Computed values

- Ba₂(NO₃)(OH)₃ (space group P6̄2m), conduction-band electrons: HSE06+SOC (remark: The electrons are so heavy that they may hop rather than move in bands, which the calculation assumes) Seebeck coefficient S at T = 600 K and doping concentration 1e+18 cm⁻³ -761 μV K⁻¹, Seebeck coefficient S at T = 600 K and doping concentration 1e+19 cm⁻³ -563 μV K⁻¹, Seebeck coefficient S at T = 600 K and doping concentration 1e+20 cm⁻³ -366 μV K⁻¹, Seebeck coefficient S at T = 600 K and doping concentration 1e+21 cm⁻³ -173 μV K⁻¹
- Ag₅AuF₆ (space group C2/m), conduction-band electrons: HSE06+SOC Seebeck coefficient S at T = 600 K and doping concentration 1e+18 cm⁻³ -604 μV K⁻¹, Seebeck coefficient S at T = 600 K and doping concentration 1e+19 cm⁻³ -406 μV K⁻¹, Seebeck coefficient S at T = 600 K and doping concentration 1e+20 cm⁻³ -214 μV K⁻¹, Seebeck coefficient S at T = 600 K and doping concentration 1e+21 cm⁻³ -63 μV K⁻¹
- chalcopyrite CuBS₂, conduction-band electrons: r2SCAN+SOC Seebeck coefficient S at T = 600 K and doping concentration 1e+18 cm⁻³ -505 μV K⁻¹, Seebeck coefficient S at T = 600 K and doping concentration 1e+19 cm⁻³ -312 μV K⁻¹, Seebeck coefficient S at T = 600 K and doping concentration 1e+20 cm⁻³ -159 μV K⁻¹, Seebeck coefficient S at T = 600 K and doping concentration 1e+21 cm⁻³ -78 μV K⁻¹
- BaYCuS₃ (space group Cmcm), holes: HSE06+SOC Seebeck coefficient S at T = 600 K and doping concentration 1e+18 cm⁻³ 646 μV K⁻¹, Seebeck coefficient S at T = 600 K and doping concentration 1e+19 cm⁻³ 449 μV K⁻¹, Seebeck coefficient S at T = 600 K and doping concentration 1e+20 cm⁻³ 262 μV K⁻¹, Seebeck coefficient S at T = 600 K and doping concentration 1e+21 cm⁻³ 108 μV K⁻¹
- NASICON-type silver titanium phosphate, conduction-band electrons: r2SCAN+SOC (remark: The electrons are so heavy that they may hop rather than move in bands, which the calculation assumes) Seebeck coefficient S at T = 600 K and doping concentration 1e+18 cm⁻³ -857 μV K⁻¹, Seebeck coefficient S at T = 600 K and doping concentration 1e+19 cm⁻³ -658 μV K⁻¹, Seebeck coefficient S at T = 600 K and doping concentration 1e+20 cm⁻³ -460 μV K⁻¹, Seebeck coefficient S at T = 600 K and doping concentration 1e+21 cm⁻³ -267 μV K⁻¹
- CaC2O4 (space group Pmna), holes: HSE06+SOC (remark: The holes are so heavy that they may hop rather than move in bands, which the calculation assumes) Seebeck coefficient S at T = 600 K and doping concentration 1e+18 cm⁻³ 775 μV K⁻¹, Seebeck coefficient S at T = 600 K and doping concentration 1e+19 cm⁻³ 576 μV K⁻¹, Seebeck coefficient S at T = 600 K and doping concentration 1e+20 cm⁻³ 377 μV K⁻¹, Seebeck coefficient S at T = 600 K and doping concentration 1e+21 cm⁻³ 172 μV K⁻¹
- β-Ga2O3 (space group C2/m), electrons: HSE06+SOC Seebeck coefficient S at T = 600 K and doping concentration 1e+18 cm⁻³ -417 μV K⁻¹, Seebeck coefficient S at T = 600 K and doping concentration 1e+19 cm⁻³ -226 μV K⁻¹, Seebeck coefficient S at T = 600 K and doping concentration 1e+20 cm⁻³ -76 μV K⁻¹
- SrYScTe₄ (space group P2/m), conduction-band electrons: r2SCAN+SOC (remark: The undoped crystal's own electrons and holes change the coefficient by 10 μV/K or more up to 10¹⁸ per cm³ at 600 K and up to 10¹⁹ at 900 K, and the second set's often at heavier doping and lower temperature too. Those values hang on the gap, and on giving electrons and holes the same relaxation time. r2SCAN usually makes a gap too narrow. HSE06 gives these bands a gap of 0.73 eV) Seebeck coefficient S at T = 600 K and doping concentration 1e+18 cm⁻³ -231 μV K⁻¹, Seebeck coefficient S at T = 600 K and doping concentration 1e+19 cm⁻³ -365 μV K⁻¹, Seebeck coefficient S at T = 600 K and doping concentration 1e+20 cm⁻³ -194 μV K⁻¹, Seebeck coefficient S at T = 600 K and doping concentration 1e+21 cm⁻³ -74 μV K⁻¹
- Th3P4-type Th₃Sb₄, conduction-band electrons: HSE06+SOC Seebeck coefficient S at T = 600 K and doping concentration 1e+18 cm⁻³ 14 μV K⁻¹, Seebeck coefficient S at T = 600 K and doping concentration 1e+19 cm⁻³ -25 μV K⁻¹, Seebeck coefficient S at T = 600 K and doping concentration 1e+20 cm⁻³ -105 μV K⁻¹, Seebeck coefficient S at T = 600 K and doping concentration 1e+21 cm⁻³ -65 μV K⁻¹
- 4H-aluminium nitride, conduction-band electrons: HSE06+SOC Seebeck coefficient S at T = 600 K and doping concentration 1e+18 cm⁻³ -571 μV K⁻¹, Seebeck coefficient S at T = 600 K and doping concentration 1e+19 cm⁻³ -374 μV K⁻¹, Seebeck coefficient S at T = 600 K and doping concentration 1e+20 cm⁻³ -187 μV K⁻¹, Seebeck coefficient S at T = 600 K and doping concentration 1e+21 cm⁻³ -64 μV K⁻¹
- Li14P2O3N6 (space group P-3), holes: HSE06+SOC Seebeck coefficient S at T = 600 K and doping concentration 1e+18 cm⁻³ 833 μV K⁻¹, Seebeck coefficient S at T = 600 K and doping concentration 1e+19 cm⁻³ 635 μV K⁻¹, Seebeck coefficient S at T = 600 K and doping concentration 1e+20 cm⁻³ 436 μV K⁻¹, Seebeck coefficient S at T = 600 K and doping concentration 1e+21 cm⁻³ 236 μV K⁻¹
- NZP-type BaTi₄(PO₄)₆, conduction-band electrons: r2SCAN+SOC (remark: The electrons are so heavy that they may hop rather than move in bands, which the calculation assumes) Seebeck coefficient S at T = 600 K and doping concentration 1e+18 cm⁻³ -842 μV K⁻¹, Seebeck coefficient S at T = 600 K and doping concentration 1e+19 cm⁻³ -643 μV K⁻¹, Seebeck coefficient S at T = 600 K and doping concentration 1e+20 cm⁻³ -445 μV K⁻¹, Seebeck coefficient S at T = 600 K and doping concentration 1e+21 cm⁻³ -248 μV K⁻¹
- Ca₂Pd₃O₈ (space group R3̄m), conduction-band electrons: HSE06+SOC Seebeck coefficient S at T = 600 K and doping concentration 1e+18 cm⁻³ -756 μV K⁻¹, Seebeck coefficient S at T = 600 K and doping concentration 1e+19 cm⁻³ -558 μV K⁻¹, Seebeck coefficient S at T = 600 K and doping concentration 1e+20 cm⁻³ -360 μV K⁻¹, Seebeck coefficient S at T = 600 K and doping concentration 1e+21 cm⁻³ -162 μV K⁻¹
- Ag₂TeF₆ (space group P4₂/mnm), conduction-band electrons: HSE06+SOC Seebeck coefficient S at T = 600 K and doping concentration 1e+18 cm⁻³ -751 μV K⁻¹, Seebeck coefficient S at T = 600 K and doping concentration 1e+19 cm⁻³ -552 μV K⁻¹, Seebeck coefficient S at T = 600 K and doping concentration 1e+20 cm⁻³ -354 μV K⁻¹, Seebeck coefficient S at T = 600 K and doping concentration 1e+21 cm⁻³ -157 μV K⁻¹
- LiNO₃·3H₂O (space group Cmcm), conduction-band electrons: HSE06+SOC Seebeck coefficient S at T = 600 K and doping concentration 1e+18 cm⁻³ -716 μV K⁻¹, Seebeck coefficient S at T = 600 K and doping concentration 1e+19 cm⁻³ -517 μV K⁻¹, Seebeck coefficient S at T = 600 K and doping concentration 1e+20 cm⁻³ -320 μV K⁻¹, Seebeck coefficient S at T = 600 K and doping concentration 1e+21 cm⁻³ -133 μV K⁻¹
- AuTeI (space group P21/c), holes: HSE06+SOC Seebeck coefficient S at T = 600 K and doping concentration 1e+18 cm⁻³ 622 μV K⁻¹, Seebeck coefficient S at T = 600 K and doping concentration 1e+19 cm⁻³ 424 μV K⁻¹, Seebeck coefficient S at T = 600 K and doping concentration 1e+20 cm⁻³ 233 μV K⁻¹, Seebeck coefficient S at T = 600 K and doping concentration 1e+21 cm⁻³ 92 μV K⁻¹